First-principles data

Task: estimate the PBEsol on HSE06 geometries result for N on O's site next to a vacancy of O in monoclinic ZrO2 (P21/c) (charge 0, spin 1/2, on the O site with 4 Zr at a mean 2.21 Å and the O site with 3 Zr at a mean 2.09 Å, about C1 symmetry, nucleus: Zr with 6 O at 2.08 to 2.28 Å and 1 N at 2.21 Å, 6.23 Å from the atom with the most spin) (remark: not checked against measurements).
Answer: ⁹¹Zr quadrupole coupling constant C_Q -28.2 MHz

Q: What does r²SCAN on HSE06 geometries give for the N interstitial in monoclinic hafnium zirconate (Pc) (polar orthorhombic phase, Hf and Zr in alternate (001) planes, charge 0, spin 1/2, about C1 symmetry, nucleus: Zr with 7 O at 2.03 to 2.27 Å, 4.58 Å from the atom with the most spin)?
A: The ⁹¹Zr quadrupole coupling constant C_Q is 15.9 MHz and the Voronoi spin population of the atom is 0.003 electrons.